With DFT (PBEsol), we obtain for P substituting for N in Ni3N [P6322] (1 in 6) a density of electronic states g(E) within roughly 0.4 eV on either side of the Fermi level of 0.670 states/eV per atom.

With HSE06 hybrid DFT, we obtain for the Hg_In defect in Cu3 Ge4 In1 Sr2 [P-4m2] (1/4 substitution) a density of electronic states g(E) within roughly 0.4 eV on either side of the Fermi level of 0.283 states/eV per atom.

With DFT (PBEsol), we obtain for the V_Rh× defect in Fe1 Ni2 Rh1 [I4/mmm] (supercell of 36 atoms) a density of electronic states g(E) within roughly 0.4 eV on either side of the Fermi level of 1.048 states/eV per atom, a degree of spin polarisation around EF of -20.52 %, a net magnetic moment of the simulation cell (spin only) of 43.28 Bohr magnetons and a largest atomic spin magnetic moment of 2.955 Bohr magnetons.

With r2SCAN meta-GGA, we obtain for the Ge_Ti defect in L12 TiCo3 [Pm-3m] (1/8 substitution) (remark: doubtful) a density of electronic states g(E) within roughly 0.4 eV on either side of the Fermi level of 0.827 states/eV per atom, a degree of spin polarisation around EF of -73.63 % and a largest atomic spin magnetic moment of 1.327 Bohr magnetons.

With DFT-LDA, we obtain for the Au_Cr defect in rock-salt CrN [Fm-3m] (1/16 substitution) (remark: not the ground state) a density of electronic states g(E) within roughly 0.4 eV on either side of the Fermi level of 1.040 states/eV per atom, a degree of spin polarisation around EF of 51.74 %, a net magnetic moment of the simulation cell (spin only) of 33.04 Bohr magnetons and a largest atomic spin magnetic moment of 2.251 Bohr magnetons.

With DFT (PBEsol), we obtain for the Pb_Ga defect in Ga2 Hf6 Ru1 [P-62m] (1/6 substitution) a density of electronic states g(E) within roughly 0.4 eV on either side of the Fermi level of 0.918 states/eV per atom.

Calculations on As substituting for Ga in Mo2Ga2C [P63/mmc] (1 in 16) with HSE06 hybrid DFT yield a density of electronic states g(E) within roughly 0.4 eV on either side of the Fermi level of 0.273 states/eV per atom.

With r2SCAN meta-GGA, we obtain for the S_O defect (4-fold site) in O2 Pb1 [Pnma] (doped with 6.25% sulfur) (remark: doubtful: the average over energy may be far from the value at the Fermi level itself, and can even change the other way) a density of electronic states g(E) within roughly 0.4 eV on either side of the Fermi level of 0.250 states/eV per atom.

Calculations on C2 Tc1 U1 [Pnma] with MS-PBEl yield a density of electronic states g(E) within roughly 0.4 eV on either side of the Fermi level of 1.172 states/eV per atom.

Calculations on Al1 B8 Mg2 Ta1 [P6/mmm] with mTASK yield a density of electronic states g(E) within roughly 0.4 eV on either side of the Fermi level of 0.137 states/eV per atom.

With r²SCAN-L, we obtain for the Zr_Y defect (17-fold site) in Ag3 Ga8 Y3 [C2/m] (1/6 substitution) a density of electronic states g(E) within roughly 0.4 eV on either side of the Fermi level of 0.332 states/eV per atom.

With r2SCAN meta-GGA, we obtain for the Au_Ru defect in B1 Ga2 Ru2 Y1 [P4/mmm] (1/8 substitution) a density of electronic states g(E) within roughly 0.4 eV on either side of the Fermi level of 0.368 states/eV per atom.

With revTPSS, we obtain for the H_i× defect in 6R-CaSi2 (supercell of 24 atoms) (remark: doubtful) a density of electronic states g(E) within roughly 0.4 eV on either side of the Fermi level of 0.244 states/eV per atom.

With HSE06 hybrid DFT, we obtain for the V_Hf× defect in Ge2 Hf1 Zr1 [R-3m] (supercell of 52 atoms) a density of electronic states g(E) within roughly 0.4 eV on either side of the Fermi level of 0.260 states/eV per atom.

Calculations on the Pt_Rh defect in Hf1 Ni4 Rh1 [F-43m] (1/4 substitution) with optB86b-vdW yield a density of electronic states g(E) within roughly 0.4 eV on either side of the Fermi level of 1.307 states/eV per atom.

Calculations on Ba1 Cu2 Pt3 [P6/mmm] with DFT (PBEsol) yield a density of electronic states g(E) within roughly 0.4 eV on either side of the Fermi level of 0.515 states/eV per atom.

Calculations on Ag1 Pd2 W1 [P4/mmm] with DFT (PBEsol) yield a density of electronic states g(E) within roughly 0.4 eV on either side of the Fermi level of 0.529 states/eV per atom, a Hill shear modulus of 82.18 GPa, a Young's modulus E in the Hill approximation of 216.8 GPa, an elastic constant C11 of 364.4 GPa, an elastic constant C12 of 94.10 GPa and an elastic constant C13 of 155.7 GPa.

With r2SCAN meta-GGA, we obtain for the Bi_Ge defect (next to 2 Ge, 5 Hf and 4 Mo) in Ge6 Hf5 Mo5 [P321] (1/12 substitution) (remark: doubtful: the average over energy may be far from the value at the Fermi level itself, and can even change the other way) a density of electronic states g(E) within roughly 0.4 eV on either side of the Fermi level of 0.622 states/eV per atom.

Calculations on the V_Mg× defect (11-fold site) in Ba1 Ga4 Mg6 [P-6m2] (supercell of 33 atoms) with r²SCAN+SOC yield a density of electronic states g(E) within roughly 0.4 eV on either side of the Fermi level of 0.318 states/eV per atom.

With rVV10, we obtain for O8 Rb1 [P-1] a density of electronic states g(E) within roughly 0.4 eV on either side of the Fermi level of 0.332 states/eV per atom.

Calculations on a neutral Zr vacancy in ZrNiCu4 [F-43m] (24-atom cell) with HISS yield a density of electronic states g(E) within roughly 0.4 eV on either side of the Fermi level of 0.374 states/eV per atom.

With optPBE-vdW, we obtain for the Xe_i× defect in As2 Cu2 La1 Sr1 [P-3m1] (supercell of 24 atoms) a density of electronic states g(E) within roughly 0.4 eV on either side of the Fermi level of 0.384 states/eV per atom.

With HSE06 hybrid DFT, we obtain for the Au_Ir defect (next to 8 Ir and 4 Ru) in Ir3 Ru1 [P4/mmm] (1/24 substitution) a density of electronic states g(E) within roughly 0.4 eV on either side of the Fermi level of 0.712 states/eV per atom.

With revTPSS, we obtain for Al substituting for Ge in IrNiGe2Si2 [R-3m] (1 in 8) a density of electronic states g(E) within roughly 0.4 eV on either side of the Fermi level of 0.300 states/eV per atom.